Calculated properties

compound; space group; case; method; remark; result
gaseous P(NEt2)2(OH); -; name: bis(diethylamino)(hydroxy)phosphine; ωB97M-V without VV10//ωB97X-D3(BJ); not checked against measurements; α_iso (static, electronic) 22.0 Å3
reaction MoBr4(g) + 3 SiH4(g) → MoSi2(s) + SiBr4(g) + 6 H2(g); -; -; ωB97M-V with measured sublimation enthalpies and rev-vdW-DF2's formation energy of the solid; this method missed its lab check; enthalpy change of the reaction at 298 K -4.99 eV
reaction Al(dmap)I2* → Al(dmap)I* + I* on Al/Cu-terminated η2-CuAl(001) (axes b < c < a); -; dmap: 1-dimethylamino-2-propoxide; rev-vdW-DF2; -; "r(Al···I) of the scissile bond in the transition structure 3.54 Å; TS imaginary mode frequency with a frozen slab (absolute value) 89 1/cm; net charge on the adsorbate at the saddle point (Bader partitioning) -1.48 e; change in forward activation energy on including zero-point energy -0.02 eV"
reaction SiN(CH3)2* + H* → HN(CH3)2* + Si* on Ni/Si-terminated NiSi(010) (axes b < a < c); -; -; RPBE//rev-vdW-DF2; "the saddle is only one stage's, and another may be higher; DFT didn't follow the whole path"; barrier height from the separately adsorbed reactants 1.53 eV
germanium-I; -; substitutional S impurity adjacent to a substitutional Bi impurity (S_Ge–Bi_Ge), at the measured lattice, charge -1, Cs symmetry, local vibrational mode: the highest of 2, an asymmetric Ge-S-Ge stretch; r²SCAN; -; "ν_harm 374 1/cm; harmonic vibrational frequency (64-site supercell, single k-point) 381 1/cm; harmonic wavenumber ω for the ³⁴S-labeled defect (³⁴S replacing its own ³²S) 365 1/cm"
bilayer of GaSe-type Ga2SSe (S-Ga-Ga-Se from the bottom) on PtSe2 in AbC AbbA stacking; -; registry given bottom first, anions in caps, strained to a shared lattice constant a; LDA; not checked against measurements; "vertical separation between the closest atomic planes of neighboring layers 2.758 Å; out-of-plane potential difference (top minus bottom, in vacuum) 395.9 mV; interlayer shear mode frequency in the rigid-layer approximation 21.0 1/cm; rigid-layer LBM frequency 23.7 1/cm"
polar-face SiO2/4H-SiC structure with one C atom near the interface replaced by B; -; interface 1: SiO2 on Si-face 4H-SiC(0001), depth in SiC: 1.3 Å, nearest neighbors of site: 4 Si; HSE06; "one site in one model; one charge is only metastable; includes a wider rearrangement of the stack; this method missed its lab check; includes rebonding"; "vertical +1-to-0 level measured from the valence band maximum of 4H-SiC 2.32 eV; relaxation energy after the vertical transition from charge +1 to 0 3.16 eV; mass-weighted atomic displacement on charge capture or emission, ΔQ (+1/0) 14.3 amu^½ Å"
vacant O site near the boundary between non-crystalline Hf0.5Zr0.5O2 and non-crystalline SiO2; -; 1.9 Å into the amorphous SiO2 from interface 1, total charge 0, reaction: Si-Si + H2 → Si-H + H-Si; r²SCAN + harmonic transition-state theory; "one path at one site in one model; may include a change elsewhere in the stack; only H's modes are counted; no tunnelling; not checked against measurements"; "kf,H/kf,D at 125 °C 1.9; kf,H/kf,D at 400 °C 2.0; deuterium kinetic isotope effect (kH/kD) for the backward reaction at 125 °C 3.1; deuterium kinetic isotope effect (kH/kD) for the backward reaction at 400 °C 2.1"
ordered Hf0.5Zr0.5O2; Pc; O vacancy adjacent to a Ta-on-Hf substitution (V_O–Ta_Hf), polar orthorhombic phase, Hf and Zr in alternate (001) planes, charge +1, on the O site with 2 Hf at 2.13 to 2.25 Å and 2 Zr at 2.13 to 2.26 Å, atom: O with 1 Ta at 1.93 Å, 1 Hf at 2.20 Å and 1 Zr at 2.24 Å, 1.9 Å from the defect; PBEsol ΔSCF on r²SCAN geometries; such values missed their lab check; "ΔEB(O 1s) relative to the same site in the perfect lattice 0.46 eV; ΔEB(O 1s) relative to the perfect-crystal O site average 0.23 eV"
P-4m2 phase of GaAlAs2 with beryllium substituted for 3.12% of its aluminum atoms (3.4×10²⁰ dopants per cm³); -; ordered alloy, periodically repeated neutral dopants, lattice constants fixed at the undoped r2SCAN values, no SOC; TASK on r²SCAN geometries; not checked against measurements; theoretical Eg (undoped host) 1.992 eV
bare RuAl(110); -; ordered monolayer of the carboxylic acid C12H24O2 (R-COOH → RCOO* + ½ H2, R = undecyl), 3.19 molecules per nm², 2 per cell; BEEF-vdW on rev-vdW-DF2 geometries; "this kind of calculation missed its lab check; r2SCAN+rVV10's magnetism here may be an artefact; such changes were mostly too negative"; work function shift relative to the uncoated surface -1.06 eV
GeH4 adsorbed on GaN(0001), with OH on three in four of the top Ga atoms and H2O on the rest; -; coverage 0.95 per nm², intact; RPBE-D3//r²SCAN+rVV10; "not checked against measurements; the slab has an unscreened polarization field; the surface is metastable, as it has a lower form"; Ead (negative values indicate attraction to the surface) -0.20 eV
argutite (germanium dioxide); -; O vacancy adjacent to an Al-on-Ge substitution (V_O–Al_Ge), charge 0, spin 1/2, about C2v symmetry, nucleus: Al with 5 O at 1.77 to 1.86 Å, part of the defect, 3.72 Å from the atom with the most spin; HSE06; "this charge is never the stable one; the isotropic part lacks core polarization"; "²⁷Al principal hyperfine constant Aii (smallest in magnitude) 1.94 MHz; intermediate-magnitude principal value of the ²⁷Al hyperfine tensor 2.10 MHz; aluminum-27 A-tensor principal value with the largest magnitude 5.84 MHz"
molybdenum; Im-3m; cleavage fracture along a (100) sheet of H_i defects, 2.52 H atoms/nm² (1 per 4 primitive surface cells), charge-neutral supercell, cleaved between atomic layers 1.58 Å apart; RPBE on rescaled r²SCAN geometries; may be of another magnetic state; "change in relaxed ideal work of fracture per H atom (energy at the new surface minus that in the bulk, negative if embrittling) -1.36 eV; relative change in relaxed W_sep vs. the pure crystal -9.1 %"
(101) surface of α-cristobalite SiO2 with a single-silanol density of 4.9 nm⁻²; -; "C atom (in a molecule with no bond to the surface; bonded to 3 H and N; one of 4 alike) of intact adsorbed SiH2(NMe2)2, surface coverage 0.61 nm⁻²"; PBEsol ΔSCF on r²SCAN+rVV10 geometries; its lab check passed, but had no case like this; C 1s binding energy (referenced to the vacuum level of the adsorbate-free surface, calibrated to one measured line) 291.60 eV
(2×1)-reconstructed silicon (100) surface with one chlorine atom bonded to each dimer atom; -; recoil ejection of SiCl from the surface, one trajectory following a 8.587 eV kick to the entire SiCl group, 50° from the outward normal at a random open azimuth, 3 Si-Si bonds to the surface, Si 1.94 Å beneath the uppermost atom, cell area 1.18 nm², 0 K; r²SCAN molecular dynamics; may be off, as the trajectory didn't conserve energy well; potential energy gained by the system at time 589.18 fs 6.83 eV
CH3OH* → CH2OH* + H* on Ru(0001) with 1.3 2,4-dimethylpentadienyl ligands per nm² preadsorbed; -; 1.59 nm² cell, dmpd: 2,4-dimethylpentadienyl; RPBE//rev-vdW-DF2; the clean surface's cell may differ in width; transition-state energy relative to that on the clean surface, both referenced to the gas phase 0.16 eV
amorphous HfO2 on amorphous InGaZnO4; -; "O atom (bonded to 2 Ga at 1.91 to 2.02 Å and 2 In at 2.17 to 2.48 Å; 4.4 Å from the defect's centre; 4.4 Å into the amorphous InGaZnO4 from the interface) at an O vacancy (charge +2; 0.9 Å into the amorphous InGaZnO4 from the interface) in a stack"; HSE06 ΔSCF; "atoms' shifts narrowly missed their lab check; one small model of the interface; includes a wider rearrangement of the stack"; change in the same atom's O 1s binding energy on introducing the defect 1.14 eV
wz-Zn0.67Mg0.33O with Sc and compensating vacancies on 8.33% and 4.17% of the cation lattice sites, respectively; -; zero stress, single Zn26Mg16Sc4O48 SQS, homogeneous polarization switching via the nonpolar h-BN-like phase; r²SCAN+rVV10; not checked against measurements; "switching barrier Eb 17.2 meV per formula unit; relative energy of the reversed state (initial state = 0, dopants not redistributed) 14.6 meV per formula unit"
rock-salt GaN doped with 4.17 at.% Dy (cation basis); -; no applied stress, one SQS realization with cell contents Ga46Dy2N48; HSE06 on r²SCAN+rVV10 geometries; "not checked against measurements; 4f levels left out"; "valence band edge relative to the wurtzite VBM, with levels aligned at the anions 0.28 eV; ΔCBM vs. wurtzite, anion alignment -1.22 eV"
the gas-phase ion-pair formation e⁻ + MnMe(CO)3 → MnMe(CO)2⁻ + CO⁺ + e⁻; -; -; CCSD(T)//ωB97X-D3(BJ); "not checked against measurements; some of this molecule's thresholds have a large triples correction; a ground state's spin is unsure"; thermodynamic threshold (T = 0 K) 13.91 eV
α-Al2O3; R-3c; Ga on Al's site next to a vacancy of O, charge -1, spin 1/2, about C1 symmetry, nucleus: O with 3 Al at 1.75 to 1.85 Å, 2.56 Å from the atom with the most spin; HSE06; -; "¹⁷O hyperfine coupling (Axx + Ayy + Azz)/3 -99.6 MHz; A_dip(¹⁷O) (A∥ = A_iso + 2A_dip) -11.3 MHz; ¹⁷O quadrupole coupling constant 3.10 MHz; asymmetry parameter of the electric-field-gradient (EFG) tensor 0.36; net unpaired spin inside the atomic Voronoi polyhedron 0.081 electrons; l = 0 projected spin population in the atom's PAW sphere 0.011 electrons"
m-zirconia; -; Ta-on-Zr substitution adjacent to a Cl-on-O substitution (Ta_Zr–Cl_O), charge 0, spin 1, on the O site with 3 Zr at a mean 2.09 Å, about C1 symmetry, nucleus: Zr with 7 O at 2.05 to 2.28 Å, 3.19 Å from the atom with the most spin; HSE06; "hardly checked against measurements for such a metal; the isotropic part is numerically unsure by about 3 MHz; the isotropic part lacks core polarization"; ⁹¹Zr Fermi contact term A_iso 4.11 MHz
beta-Ga2O3 (010) (clean surface); -; "Hf atom (in C6H18HfN3; bonded to 3 N, and to 2 O of the surface) of the adsorbed product of the step Hf(NMe2)4 → Hf(NMe2)3* + NMe2*, surface coverage 0.73 nm⁻²"; r²SCAN ΔSCF on r²SCAN+rVV10 geometries; "not checked against measurements; the surface is metastable, as it has a lower form; the product may have lower forms; less sure for a transition metal in a compound"; "XPS chemical shift of Hf 4f7/2 with respect to Hf bonded to 4 N in TDMAHf vapor 1.73 eV; Hf 4f7/2 initial-state shift vs. Hf bonded to 4 N in gas-phase Hf(NMe2)4 2.56 eV; final-state (screening) contribution to the Hf 4f7/2 core-level shift relative to Hf bonded to 4 N in gaseous Hf(NMe2)4 -0.83 eV"